Relaxed structures from a DFT study of S on C's site at the C core of the Lomer edge dislocation in SiC (F-43m)

They can include metastable forms and reference structures, such as a clean host or a free molecule. Learned potentials proposed many of the starting structures, and made any amorphous part.

The defect in the dipole's cell (C279SSi280), relaxed in r2SCAN:
560
Lattice="15.3561 -15.482 -1.5404 15.3562 15.482 1.5401 0 0 12.3218" pbc="T T T"
Si 15.32 -13.818 0
C 16.974 -12.722 0
C 13.924 -12.648 -0.001
Si 15.751 -9.396 0
Si 18.831 -9.442 -0.001
Si 12.74 -9.32 -0.001
Si 9.729 -9.213 0.001
C 20.434 -8.354 -0.001
C 14.278 -8.264 -0.001
C 17.316 -8.303 0
C 8.189 -8.196 0.001
C 11.27 -8.211 0
Si 6.65 -5.161 0
Si 9.726 -5.162 0
Si 12.733 -5.074 0
Si 15.729 -4.994 -0.002
Si 18.828 -4.954 -0.001
Si 21.983 -4.879 0.004
Si 25.129 -4.888 -0.002
C 8.188 -4.177 0
C 5.18 -4.059 0
C 11.197 -4.059 0
C 14.162 -3.907 -0.001
C 17.212 -3.865 -0.005
C 20.339 -3.797 0
C 26.758 -3.797 -0.001
C 23.571 -3.707 0.007
Si 7.037 -1.039 0
Si 9.335 -1.039 0
Si 4.178 -0.676 0
Si 12.19 -0.675 -0.001
Si 1.129 -0.581 0
Si 15.235 -0.58 -0.003
Si 18.332 -0.509 -0.008
Si 28.738 -0.514 0.001
Si 21.572 -0.401 0
Si 25.554 -0.374 0
Si 19.351 1.917 1.338
C 15.079 -14.902 1.54
Si 14.079 -11.563 1.54
Si 17.128 -11.63 1.54
C 18.763 -10.559 1.54
C 15.668 -10.487 1.54
C 12.681 -10.373 1.54
Si 8.19 -7.183 1.54
Si 11.272 -7.189 1.54
Si 14.288 -7.198 1.54
Si 17.329 -7.192 1.541
Si 20.441 -7.203 1.538
Si 23.549 -7.209 1.539
C 6.642 -6.177 1.54
C 9.735 -6.177 1.54
C 12.777 -6.12 1.54
C 15.787 -6.083 1.539
C 18.869 -6.075 1.541
C 21.991 -6.044 1.537
Si 8.187 -3.174 1.54
Si 5.252 -3.016 1.54
Si 11.121 -3.017 1.54
Si 14.031 -2.824 1.539
Si 17.078 -2.776 1.531
Si 20.272 -2.668 1.537
Si 26.852 -2.669 1.536
C 6.772 -2.049 1.54
C 9.602 -2.048 1.54
C 3.933 -1.758 1.54
C 12.439 -1.756 1.541
C 15.451 -1.666 1.539
C 18.534 -1.611 1.535
C 28.544 -1.61 1.542
C 21.801 -1.549 1.474
C 25.36 -1.484 1.528
Si 6.235 1.436 1.54
Si 10.129 1.438 1.54
Si 3.051 1.6 1.54
Si 13.307 1.604 1.538
Si 16.379 1.675 1.527
Si 27.66 1.76 1.541
Si 22.263 2.038 1.542
Si 24.852 2.095 1.533
C 8.189 2.409 1.54
C 4.783 2.656 1.54
C 11.587 2.657 1.54
C 14.745 2.765 1.539
C 17.758 2.876 1.518
C 20.711 3.056 1.531
C 26.399 3.057 1.534
C 23.532 3.306 1.541
Si 6.624 5.946 1.54
Si 9.752 5.946 1.539
Si 12.898 6.043 1.539
Si 15.973 6.099 1.538
Si 18.992 6.17 1.538
Si 22.005 6.276 1.541
C 8.19 7.108 1.539
C 11.301 7.125 1.538
C 14.413 7.183 1.54
C 17.453 7.22 1.54
C 20.462 7.274 1.54
Si 18.998 10.412 1.54
Si 12.913 10.533 1.54
Si 16.001 10.496 1.54
C 14.521 11.623 1.54
C 17.57 11.577 1.54
Si 23.595 -2.536 1.59
Si 15.321 -13.817 3.08
C 16.974 -12.722 3.081
C 13.924 -12.648 3.081
Si 15.751 -9.396 3.081
Si 18.832 -9.441 3.08
Si 12.74 -9.32 3.081
Si 9.729 -9.213 3.08
C 20.434 -8.353 3.08
C 14.278 -8.264 3.081
C 17.316 -8.303 3.081
C 8.189 -8.196 3.08
C 11.27 -8.211 3.08
Si 6.65 -5.161 3.08
Si 9.726 -5.162 3.08
Si 12.733 -5.074 3.08
Si 15.729 -4.994 3.08
Si 18.829 -4.948 3.08
Si 21.992 -4.897 3.08
Si 25.129 -4.907 3.08
C 8.188 -4.177 3.08
C 5.18 -4.059 3.08
C 11.196 -4.059 3.08
C 14.161 -3.906 3.08
C 17.212 -3.863 3.08
C 20.348 -3.788 3.08
C 23.571 -3.765 3.08
C 26.757 -3.795 3.08
Si 7.036 -1.04 3.08
Si 9.332 -1.04 3.08
Si 22.361 -0.784 3.08
Si 4.18 -0.676 3.08
Si 12.18 -0.676 3.08
Si 1.133 -0.58 3.08
Si 15.201 -0.581 3.08
Si 18.149 -0.63 3.08
Si 28.747 -0.513 3.08
Si 25.553 -0.378 3.08
C 5.899 0.378 3.08
C 10.468 0.379 3.08
C 2.804 0.517 3.081
C 13.554 0.522 3.08
C 16.616 0.59 3.08
S 19.799 0.692 3.08
C 27.35 0.679 3.08
C 22.807 1.021 3.08
C 24.44 1.111 3.08
Si 8.187 3.579 3.08
Si 4.91 3.763 3.08
Si 11.46 3.765 3.08
Si 14.592 3.859 3.08
Si 17.634 3.951 3.08
Si 20.605 4.106 3.08
Si 26.484 4.1 3.08
Si 23.542 4.274 3.08
C 6.598 4.783 3.08
C 9.777 4.784 3.08
C 12.965 4.924 3.08
C 16.052 5.005 3.08
C 19.049 5.11 3.08
C 22.013 5.265 3.08
C 25.07 5.262 3.08
Si 11.3 8.276 3.078
Si 14.404 8.295 3.081
Si 17.443 8.29 3.08
Si 20.46 8.297 3.08
C 9.756 9.431 3.075
C 12.868 9.407 3.08
C 15.945 9.401 3.08
C 18.955 9.364 3.08
Si 14.644 12.725 3.082
Si 17.694 12.662 3.08
C 16.275 13.814 3.08
C 15.073 -14.903 4.62
Si 14.079 -11.563 4.621
Si 17.127 -11.63 4.621
C 18.763 -10.559 4.621
C 15.668 -10.487 4.621
C 12.682 -10.372 4.623
Si 8.19 -7.183 4.62
Si 11.272 -7.189 4.62
Si 14.288 -7.198 4.621
Si 17.329 -7.192 4.62
Si 20.441 -7.203 4.622
Si 23.549 -7.209 4.622
C 6.643 -6.176 4.62
C 9.735 -6.177 4.62
C 12.777 -6.12 4.621
C 15.787 -6.083 4.622
C 18.869 -6.075 4.62
C 21.991 -6.044 4.623
Si 8.187 -3.174 4.621
Si 5.252 -3.016 4.621
Si 11.121 -3.017 4.621
Si 14.031 -2.824 4.622
Si 17.078 -2.776 4.63
Si 20.272 -2.668 4.624
Si 26.852 -2.669 4.625
Si 23.595 -2.535 4.57
C 6.772 -2.049 4.621
C 9.602 -2.048 4.621
C 3.933 -1.758 4.621
C 12.439 -1.756 4.62
C 15.451 -1.666 4.621
C 18.534 -1.611 4.626
C 28.544 -1.61 4.619
C 25.36 -1.484 4.632
Si 6.235 1.436 4.621
Si 10.129 1.438 4.621
Si 3.052 1.6 4.621
Si 13.307 1.604 4.623
Si 16.379 1.675 4.634
Si 27.66 1.76 4.62
Si 22.263 2.038 4.618
Si 24.852 2.095 4.628
C 8.189 2.409 4.621
C 4.783 2.656 4.621
C 11.587 2.658 4.621
C 14.745 2.765 4.622
C 17.758 2.876 4.642
C 20.711 3.056 4.63
C 26.399 3.057 4.627
C 23.532 3.306 4.62
Si 6.625 5.946 4.621
Si 9.753 5.947 4.621
Si 12.898 6.044 4.621
Si 15.973 6.099 4.623
Si 18.992 6.17 4.623
Si 22.005 6.276 4.62
C 8.19 7.108 4.621
C 11.301 7.127 4.621
C 14.413 7.182 4.621
C 17.453 7.22 4.621
C 20.462 7.274 4.62
Si 18.998 10.412 4.62
Si 12.913 10.535 4.621
Si 16.002 10.495 4.621
C 14.523 11.622 4.621
C 17.571 11.576 4.62
C 21.801 -1.549 4.687
Si 19.351 1.917 4.823
Si 15.316 -13.819 6.161
C 13.919 -12.65 6.161
C 16.971 -12.723 6.161
Si 15.751 -9.396 6.161
Si 18.831 -9.442 6.161
Si 12.74 -9.32 6.162
Si 9.729 -9.211 6.161
C 20.433 -8.354 6.162
C 14.278 -8.264 6.162
C 17.316 -8.303 6.161
C 8.191 -8.193 6.162
C 11.27 -8.21 6.161
Si 6.65 -5.161 6.161
Si 9.727 -5.162 6.161
Si 12.733 -5.074 6.161
Si 15.729 -4.993 6.163
Si 18.828 -4.954 6.162
Si 21.983 -4.879 6.157
Si 25.129 -4.888 6.163
C 8.189 -4.177 6.161
C 5.18 -4.058 6.161
C 11.197 -4.058 6.161
C 14.162 -3.907 6.162
C 17.212 -3.865 6.166
C 20.339 -3.797 6.161
C 26.758 -3.797 6.162
C 23.571 -3.707 6.154
Si 7.037 -1.039 6.161
Si 9.335 -1.039 6.161
Si 4.178 -0.676 6.161
Si 12.19 -0.675 6.162
Si 1.129 -0.581 6.161
Si 15.235 -0.58 6.164
Si 18.332 -0.509 6.169
Si 28.738 -0.514 6.16
Si 21.572 -0.401 6.161
Si 25.554 -0.374 6.161
C 5.899 0.377 6.161
C 10.473 0.379 6.161
C 2.802 0.517 6.161
C 13.566 0.52 6.161
C 16.646 0.586 6.162
C 19.724 0.697 6.186
C 27.335 0.678 6.162
C 22.725 1.051 6.166
C 24.369 1.061 6.158
Si 8.187 3.579 6.162
Si 4.91 3.763 6.161
Si 11.46 3.765 6.162
Si 14.593 3.86 6.165
Si 17.626 3.957 6.189
Si 20.62 4.119 6.177
Si 26.485 4.101 6.164
Si 23.543 4.279 6.159
C 6.598 4.783 6.161
C 9.777 4.783 6.162
C 12.965 4.925 6.162
C 16.048 5.011 6.168
C 19.051 5.113 6.164
C 22.021 5.277 6.164
C 25.072 5.264 6.16
Si 11.3 8.276 6.164
Si 14.404 8.296 6.162
Si 17.444 8.291 6.162
Si 20.46 8.298 6.161
C 9.756 9.432 6.166
C 12.867 9.407 6.161
C 15.945 9.401 6.161
C 18.955 9.364 6.161
Si 14.644 12.725 6.16
Si 17.694 12.662 6.161
C 16.275 13.814 6.161
C 15.069 -14.904 7.701
Si 14.077 -11.564 7.701
Si 17.126 -11.631 7.701
C 18.762 -10.56 7.701
C 15.666 -10.488 7.701
C 12.678 -10.375 7.701
Si 8.191 -7.18 7.701
Si 11.272 -7.189 7.701
Si 14.288 -7.197 7.702
Si 17.328 -7.193 7.702
Si 20.44 -7.202 7.701
Si 23.548 -7.207 7.702
C 6.643 -6.175 7.701
C 9.737 -6.175 7.701
C 12.777 -6.12 7.701
C 15.788 -6.083 7.703
C 18.867 -6.076 7.702
C 21.992 -6.037 7.701
Si 8.188 -3.174 7.701
Si 5.251 -3.016 7.701
Si 11.123 -3.016 7.701
Si 14.037 -2.821 7.702
Si 17.093 -2.759 7.703
Si 20.26 -2.671 7.697
Si 26.835 -2.67 7.699
Si 23.56 -2.553 7.692
C 6.772 -2.049 7.701
C 9.603 -2.048 7.701
C 3.931 -1.758 7.701
C 12.443 -1.757 7.701
C 15.46 -1.667 7.701
C 18.555 -1.608 7.699
C 28.532 -1.61 7.7
C 21.773 -1.489 7.708
C 25.322 -1.483 7.702
Si 6.235 1.436 7.701
Si 10.134 1.437 7.702
Si 3.05 1.599 7.701
Si 13.317 1.603 7.702
Si 16.403 1.672 7.706
Si 19.423 1.773 7.728
Si 27.653 1.758 7.701
Si 22.253 2.075 7.702
Si 24.834 2.079 7.7
C 8.189 2.409 7.701
C 4.782 2.656 7.701
C 11.591 2.657 7.701
C 14.754 2.763 7.702
C 17.8 2.845 7.708
C 20.699 3.05 7.705
C 26.386 3.046 7.701
C 23.54 3.314 7.7
Si 6.624 5.946 7.702
Si 9.752 5.947 7.702
Si 12.899 6.044 7.703
Si 15.972 6.102 7.707
Si 18.993 6.173 7.705
Si 22.007 6.281 7.704
C 8.189 7.108 7.703
C 11.301 7.126 7.703
C 14.412 7.185 7.703
C 17.453 7.222 7.702
C 20.463 7.277 7.702
Si 18.998 10.412 7.701
Si 12.913 10.534 7.702
Si 16.001 10.497 7.701
C 14.521 11.623 7.701
C 17.57 11.577 7.701
Si 15.316 -13.819 9.241
C 13.919 -12.65 9.241
C 16.971 -12.723 9.241
Si 15.75 -9.397 9.241
Si 18.831 -9.442 9.241
Si 12.74 -9.32 9.24
Si 9.729 -9.211 9.242
C 20.434 -8.353 9.241
C 14.278 -8.265 9.241
C 17.315 -8.305 9.241
C 8.191 -8.193 9.241
C 11.27 -8.21 9.241
Si 6.65 -5.16 9.242
Si 9.727 -5.161 9.242
Si 12.734 -5.073 9.241
Si 15.732 -4.989 9.241
Si 18.824 -4.95 9.241
Si 21.973 -4.883 9.241
Si 25.124 -4.887 9.241
C 8.189 -4.176 9.242
C 5.18 -4.058 9.242
C 11.197 -4.058 9.242
C 14.163 -3.906 9.241
C 17.214 -3.859 9.241
C 20.339 -3.792 9.241
C 26.751 -3.792 9.241
C 23.55 -3.699 9.241
Si 7.037 -1.039 9.241
Si 9.336 -1.039 9.241
Si 4.178 -0.676 9.241
Si 12.193 -0.675 9.241
Si 1.126 -0.581 9.241
Si 15.244 -0.58 9.241
Si 18.349 -0.516 9.241
Si 28.734 -0.516 9.241
Si 21.561 -0.379 9.241
Si 25.538 -0.372 9.241
C 5.898 0.377 9.241
C 10.475 0.378 9.241
C 2.8 0.516 9.242
C 13.571 0.519 9.241
C 16.657 0.582 9.241
C 19.752 0.676 9.241
C 27.329 0.674 9.241
C 22.724 1.062 9.241
C 24.363 1.064 9.241
Si 8.187 3.578 9.242
Si 4.909 3.762 9.241
Si 11.463 3.764 9.242
Si 14.599 3.858 9.242
Si 17.644 3.935 9.241
Si 20.61 4.107 9.241
Si 26.479 4.096 9.241
Si 23.544 4.281 9.241
C 6.597 4.782 9.242
C 9.778 4.783 9.242
C 12.968 4.923 9.242
C 16.057 5.004 9.241
C 19.052 5.113 9.241
C 22.016 5.271 9.241
C 25.072 5.265 9.241
Si 11.297 8.278 9.243
Si 14.402 8.297 9.242
Si 17.443 8.293 9.241
Si 20.461 8.3 9.241
C 9.75 9.438 9.244
C 12.865 9.409 9.242
C 15.944 9.403 9.242
C 18.955 9.366 9.242
Si 14.637 12.725 9.241
Si 17.692 12.662 9.241
C 16.27 13.813 9.241
C 15.073 -14.903 10.782
Si 14.078 -11.563 10.781
Si 17.127 -11.63 10.781
C 18.762 -10.56 10.781
C 15.668 -10.488 10.781
C 12.681 -10.372 10.779
Si 8.19 -7.183 10.782
Si 11.272 -7.189 10.782
Si 14.288 -7.198 10.781
Si 17.328 -7.193 10.781
Si 20.44 -7.203 10.782
Si 23.548 -7.207 10.78
C 6.642 -6.176 10.782
C 9.735 -6.177 10.782
C 12.777 -6.12 10.781
C 15.787 -6.083 10.78
C 18.867 -6.076 10.78
C 21.992 -6.037 10.782
Si 8.188 -3.174 10.782
Si 5.251 -3.015 10.782
Si 11.123 -3.016 10.782
Si 14.037 -2.821 10.781
Si 17.093 -2.759 10.78
Si 20.26 -2.671 10.786
Si 26.835 -2.67 10.784
Si 23.56 -2.553 10.791
C 6.772 -2.048 10.782
C 9.603 -2.048 10.782
C 3.931 -1.758 10.782
C 12.443 -1.756 10.782
C 15.46 -1.667 10.781
C 18.555 -1.608 10.784
C 28.532 -1.61 10.782
C 21.773 -1.489 10.775
C 25.322 -1.483 10.781
Si 6.234 1.436 10.781
Si 10.134 1.437 10.781
Si 3.049 1.599 10.782
Si 13.318 1.602 10.78
Si 16.403 1.672 10.776
Si 19.423 1.773 10.754
Si 27.653 1.758 10.782
Si 22.253 2.075 10.78
Si 24.834 2.079 10.783
C 8.188 2.408 10.781
C 4.781 2.656 10.782
C 11.591 2.657 10.781
C 14.754 2.763 10.781
C 17.8 2.845 10.775
C 20.699 3.05 10.778
C 26.386 3.046 10.781
C 23.54 3.314 10.783
Si 6.624 5.946 10.781
Si 9.752 5.947 10.781
Si 12.899 6.043 10.781
Si 15.972 6.102 10.776
Si 18.993 6.173 10.778
Si 22.007 6.281 10.778
C 8.189 7.108 10.782
C 11.301 7.126 10.781
C 14.412 7.185 10.78
C 17.453 7.222 10.781
C 20.463 7.277 10.781
Si 18.997 10.413 10.782
Si 12.91 10.535 10.782
Si 15.999 10.497 10.782
C 14.518 11.624 10.782
C 17.569 11.577 10.782
C 5.899 0.377 12.322
C 10.473 0.379 12.322
C 2.802 0.517 12.322
C 13.567 0.52 12.322
C 16.646 0.586 12.32
C 19.724 0.697 12.297
C 27.335 0.678 12.321
C 22.725 1.051 12.316
C 24.369 1.06 12.325
Si 8.187 3.579 12.321
Si 4.909 3.762 12.322
Si 11.461 3.764 12.321
Si 14.593 3.859 12.317
Si 17.626 3.957 12.294
Si 20.62 4.119 12.305
Si 26.485 4.101 12.318
Si 23.543 4.279 12.323
C 6.598 4.782 12.321
C 9.777 4.783 12.321
C 12.966 4.923 12.321
C 16.048 5.011 12.314
C 19.051 5.113 12.319
C 22.021 5.277 12.318
C 25.072 5.264 12.323
Si 11.297 8.277 12.32
Si 14.403 8.295 12.321
Si 17.443 8.291 12.321
Si 20.46 8.298 12.322
C 9.751 9.438 12.319
C 12.866 9.407 12.321
C 15.944 9.402 12.322
C 18.955 9.364 12.322
Si 14.637 12.725 12.322
Si 17.692 12.662 12.322
C 16.27 13.813 12.322
